Calculated properties

## NaLiGe2Cl6 [R3]
r²SCAN results
C33: 13.45 GPa
C44: 5.51 GPa
Hill-averaged Poisson ratio: 0.275
aggregate compressional wave velocity VP: 2.555 km s⁻¹
transverse elastic wave velocity in the polycrystal: 1.424 km s⁻¹
ΘD (elastic): 156.7 K

## Pt3Zn4 [R-3m]
GGA-PBEsol results
C33: 219.4 GPa
C44: 20.76 GPa
Hill-averaged Poisson ratio: 0.397
aggregate compressional wave velocity VP: 3.946 km s⁻¹
transverse elastic wave velocity in the polycrystal: 1.631 km s⁻¹
ΘD (elastic): 222.2 K

## Sr2CoH5 [I4mm], on the lattice of Sr2IrH5
r²SCAN results
C33: 82.03 GPa
C44: 21.26 GPa
Hill-averaged Poisson ratio: 0.180
aggregate compressional wave velocity VP: 4.410 km s⁻¹
transverse elastic wave velocity in the polycrystal: 2.753 km s⁻¹
ΘD (elastic): 375.5 K

## Cu2ZnTiS4 [I-4, no. 82]
GGA-PBEsol results
C33: 109.5 GPa
C44: 26.90 GPa
Hill-averaged Poisson ratio: 0.387
aggregate compressional wave velocity VP: 5.302 km s⁻¹
transverse elastic wave velocity in the polycrystal: 2.277 km s⁻¹
ΘD (elastic): 290.5 K

## La3Rh2NiSn3 [P-62m, no. 189]
GGA-PBEsol results
C33: 159.8 GPa
C44: 53.20 GPa
Hill-averaged Poisson ratio: 0.310
aggregate compressional wave velocity VP: 4.269 km s⁻¹
transverse elastic wave velocity in the polycrystal: 2.239 km s⁻¹
ΘD (elastic): 266.5 K

## TaIr2Al5 [I4/mmm], on the lattice of TaCo2Al5
r²SCAN results
C33: 365.5 GPa
C44: 158.7 GPa
Hill-averaged Poisson ratio: 0.259
aggregate compressional wave velocity VP: 6.496 km s⁻¹
transverse elastic wave velocity in the polycrystal: 3.703 km s⁻¹
ΘD (elastic): 514.8 K

## LiIrSn2O6 [R3, no. 146], cell parameters taken from LiIrPb2O6
GGA-PBEsol results
C33: 86.08 GPa
C44: 54.44 GPa
Hill-averaged Poisson ratio: 0.170
aggregate compressional wave velocity VP: 4.409 km s⁻¹
transverse elastic wave velocity in the polycrystal: 2.781 km s⁻¹
ΘD (elastic): 392.6 K

## TiAgGe2 [P4/nmm, no. 129], cell parameters taken from HfAgGe2
GGA-PBEsol results
C33: 124.6 GPa
C44: 49.59 GPa
Hill-averaged Poisson ratio: 0.268
aggregate compressional wave velocity VP: 4.535 km s⁻¹
transverse elastic wave velocity in the polycrystal: 2.554 km s⁻¹
ΘD (elastic): 327.1 K

## YScSe [P4/nmm, no. 129]
GGA-PBEsol results
C33: 148.4 GPa
C44: 55.08 GPa
Hill-averaged Poisson ratio: 0.248
aggregate compressional wave velocity VP: 5.099 km s⁻¹
transverse elastic wave velocity in the polycrystal: 2.953 km s⁻¹
ΘD (elastic): 353.3 K

## La3Cu7Pd2 [R-3m]
GGA-PBEsol results
C33: 167.1 GPa
C44: 27.38 GPa
Hill-averaged Poisson ratio: 0.356
aggregate compressional wave velocity VP: 4.125 km s⁻¹
transverse elastic wave velocity in the polycrystal: 1.948 km s⁻¹
ΘD (elastic): 254.7 K

## TeAsCl [P3m1, no. 156]
LDA results
C33: 43.56 GPa
C44: 19.17 GPa
Hill-averaged Poisson ratio: 0.251

## SrCa3Au4 [P3m1, no. 156]
GGA-PBEsol results
C33: 17.94 GPa
C44: 10.26 GPa
Hill-averaged Poisson ratio: 0.367
aggregate compressional wave velocity VP: 2.377 km s⁻¹
transverse elastic wave velocity in the polycrystal: 1.089 km s⁻¹
ΘD (elastic): 119.0 K

## Nb3Mn5Co3Ga [P3m1, no. 156]
r²SCAN results
C33: 382.2 GPa
C44: 76.55 GPa
Hill-averaged Poisson ratio: 0.341
aggregate compressional wave velocity VP: 6.461 km s⁻¹
transverse elastic wave velocity in the polycrystal: 3.175 km s⁻¹
ΘD (elastic): 458.6 K

## CrCoPt6 [P4mm, no. 99]
GGA-PBEsol results
C33: 367.2 GPa
C44: 134.8 GPa
largest single-site spin moment (m_max): 2.624 μB
Hill-averaged Poisson ratio: 0.315
aggregate compressional wave velocity VP: 4.673 km s⁻¹
transverse elastic wave velocity in the polycrystal: 2.429 km s⁻¹

## Cs2GeI4 [I4/mmm]
GGA-PBEsol results
C33: 27.03 GPa
C44: 2.36 GPa
Hill-averaged Poisson ratio: 0.316

## Ni2B3 [P6_3/mmc, no. 194]
r²SCAN results
C33: 447.4 GPa
C44: 165.6 GPa
Hill-averaged Poisson ratio: 0.319
aggregate compressional wave velocity VP: 7.908 km s⁻¹
transverse elastic wave velocity in the polycrystal: 4.078 km s⁻¹
ΘD (elastic): 671.7 K

## Nb4Pd3 [P6/mmm, no. 191]
GGA-PBEsol results
C33: 410.4 GPa
C44: 77.47 GPa
Hill-averaged Poisson ratio: 0.284
aggregate compressional wave velocity VP: 5.977 km s⁻¹
transverse elastic wave velocity in the polycrystal: 3.280 km s⁻¹
ΘD (elastic): 429.3 K

## Pt2ZnAl2 [P-3m1], at 8 GPa
r²SCAN results
C33: 308.5 GPa
C44: 78.31 GPa
Hill-averaged Poisson ratio: 0.348
aggregate compressional wave velocity VP: 5.086 km s⁻¹
transverse elastic wave velocity in the polycrystal: 2.459 km s⁻¹
ΘD (elastic): 331.8 K

## BaRu2SbP [I4mm, no. 107]
GGA-PBEsol results
C33: 70.91 GPa
C44: 39.87 GPa
Hill-averaged Poisson ratio: 0.276
aggregate compressional wave velocity VP: 4.210 km s⁻¹
transverse elastic wave velocity in the polycrystal: 2.343 km s⁻¹
ΘD (elastic): 279.1 K

## CdMg5SSe5 [P3m1]
r²SCAN results
C33: 80.98 GPa
C44: 15.73 GPa
Hill-averaged Poisson ratio: 0.349
aggregate compressional wave velocity VP: 4.630 km s⁻¹
transverse elastic wave velocity in the polycrystal: 2.228 km s⁻¹
ΘD (elastic): 251.6 K

## YHfGe [P4/nmm], on the lattice of YTiGe
r²SCAN results
C33: 245.7 GPa
C44: 57.30 GPa
Hill-averaged Poisson ratio: 0.301
aggregate compressional wave velocity VP: 4.745 km s⁻¹
transverse elastic wave velocity in the polycrystal: 2.530 km s⁻¹
ΘD (elastic): 305.1 K

## LiCd2GaS4 [I-4], on the lattice of LiCd2GaSe4
GGA-PBEsol results
C33: 44.28 GPa
C44: 24.77 GPa
Hill-averaged Poisson ratio: 0.203
aggregate compressional wave velocity VP: 3.900 km s⁻¹
transverse elastic wave velocity in the polycrystal: 2.381 km s⁻¹
ΘD (elastic): 266.3 K

## KAlSe2 [I4/mcm, no. 140]
optPBE-vdW results
C33: 87.86 GPa
C44: 15.44 GPa
Hill-averaged Poisson ratio: 0.232
aggregate compressional wave velocity VP: 3.768 km s⁻¹
transverse elastic wave velocity in the polycrystal: 2.227 km s⁻¹
ΘD (elastic): 245.3 K

## Be2CuAlTe4 [I-42m, no. 121]
HSE results
C33: 86.11 GPa
C44: 42.80 GPa
Hill-averaged Poisson ratio: 0.250
aggregate compressional wave velocity VP: 4.404 km s⁻¹
transverse elastic wave velocity in the polycrystal: 2.542 km s⁻¹
ΘD (elastic): 287.7 K

## H2Ca2O3 [P-3m1, no. 164]
rev-vdW-DF2 results
C33: 59.62 GPa
C44: 1.82 GPa
Hill-averaged Poisson ratio: 0.339

## Y2SSe2 [R3m, no. 160], cell parameters taken from Bi2SSe2
rev-vdW-DF2 results
C33: 25.36 GPa
C44: 5.76 GPa
Hill-averaged Poisson ratio: 0.259

## W3Se4 [P6_3/m, no. 176]
GFN1-xTB (tight binding) results
remark: doubtful: it relaxed to a cell whose proportions differ from the given one's by over 8%
C33: 196.1 GPa
C44: 44.84 GPa
Hill-averaged Poisson ratio: 0.250
aggregate compressional wave velocity VP: 3.505 km s⁻¹
transverse elastic wave velocity in the polycrystal: 2.024 km s⁻¹
ΘD (elastic): 240.7 K

## HfRh4In2Si [P4/mmm]
GGA-PBEsol results
C33: 264.9 GPa
C44: 62.02 GPa
Hill-averaged Poisson ratio: 0.371
aggregate compressional wave velocity VP: 4.901 km s⁻¹
transverse elastic wave velocity in the polycrystal: 2.221 km s⁻¹
ΘD (elastic): 299.5 K

## Al2TeSe [P3m1]
BEEF-vdW results
C33: 14.71 GPa
C44: 3.50 GPa
Hill-averaged Poisson ratio: 0.245

## Sc3SnP2 [P63/mmc]
HISS results
C33: 173.2 GPa
C44: 71.15 GPa
Hill-averaged Poisson ratio: 0.225
aggregate compressional wave velocity VP: 6.399 km s⁻¹
transverse elastic wave velocity in the polycrystal: 3.813 km s⁻¹
ΘD (elastic): 458.4 K

## Pd4Ag2ZnGa [P4/mmm]
r²SCAN results
C33: 175.1 GPa
C44: 73.85 GPa
Hill-averaged Poisson ratio: 0.344
aggregate compressional wave velocity VP: 4.467 km s⁻¹
transverse elastic wave velocity in the polycrystal: 2.179 km s⁻¹
ΘD (elastic): 295.0 K

## ScHfAs [P4/nmm], on the lattice of ScHfSb
GGA-PBEsol results
C33: 119.4 GPa
C44: 42.48 GPa
Hill-averaged Poisson ratio: 0.224
aggregate compressional wave velocity VP: 3.838 km s⁻¹
transverse elastic wave velocity in the polycrystal: 2.289 km s⁻¹
ΘD (elastic): 268.6 K